The removal of one surface atom as H2O(g) on HBr/β-Ga2O3(010) (reconstructed, initially bare, HBr coverage 10.2 nm⁻²) (surface unit cell of 1.37 nm²) was studied in HSE06//r²SCAN+rVV10 (remark: not checked against measurements; a rebuilt layer, which a real surface needn't reach; an upper bound), where its removal energy (at the easiest site found, with any ligands taken from the surface) equals 1.15 eV.
the Ru(10-10) slab with a single Pt-for-Ru substitution at 0.7 Å depth was studied in r²SCAN+rVV10 on rescaled rev-vdW-DF2 geometries (remark: the same calculation in rev-vdW-DF2 missed its lab check on pure metals), where its substitution energy (Pt taken from solid Pt, Ru returned to solid Ru) equals -0.43 eV and its segregation energy (from the like site 4.6 Å deep, negative if this site is favored) equals -0.35 eV.
Within PBE0-D3(BJ), the gas-phase reaction SiH(NMe2)3 + H2O → Si(NMe2)3(OH) + H2 is found to have a reaction enthalpy at 298 K of -95.5 kJ/mol and a reaction entropy at 298 K and 1 bar of -27 J/(mol K).
Within r²SCAN-D4//ωB97X-D3(BJ), the gas-phase dissociative ionization e⁻ + SnMe3(CH2tBu) → SnMe2(CH2tBu)⁺ + CH3 + 2 e⁻ (remark: not checked against measurements) is found to have a thermochemical threshold energy at 0 K of 8.77 eV.